Computed values

| Formula | Case | Method | Shortest H_ads–Ti_surf bond distance [Å] | Largest Si-H bond length change upon adsorption [Å] | Largest Si-N bond length change upon adsorption [Å] |
|---|---|---|---|---|---|
| SiH3(NiPr2) adsorbed on bare anatase TiO2(101) | coverage 0.86 per nm², intact | r2SCAN+rVV10 | 2.12 | 0.029 | -0.012 |